Simulation summary

Crystal  Case  Functional  Nuclear quadrupole coupling constant CQ of ⁷³Ge [MHz]  Nuclear quadrupole coupling asymmetry η  Spin density integrated over the atom's Voronoi cell [electrons]  Local s-channel spin population (PAW-sphere projection) [electrons]  Np↑ − Np↓ in the atom's PAW sphere [electrons]  Atomic d spin population ρd (PAW sphere) [electrons]
tetragonal germanium dioxide  nearest-neighbor V_Ge–Sb_Ge pair, charge -2, spin 1/2, about C1 symmetry, nucleus: Ge with 6 O at 1.74 to 1.96 Å, 1.91 Å from the atom with the most spin  hybrid DFT (HSE06)  37.2  0.25  -0.007  -0.004  -0.008  -0.001